Calculated properties

Q: What does HSE06 on r2SCAN geometries give for an In atom (bonded to 6 O; 2.97 Å from the defect) at interstitial H (charge +1; as a hydroxyl; nearest metals Zn at 2.4 Å, Ga at 2.5 Å, Ga at 2.6 Å, In at 2.8 Å and In at 3.0 Å) in InGaZnO4 in a low-density amorphous state at 4.75 g/cm³ (remark: such values missed their lab check, which had only other elements; a learned potential made the glass; includes a lasting rearrangement of the glass; the sign means little, as η is near 1)?
A: The ¹¹⁵In NQCC (C_Q) is 254 MHz.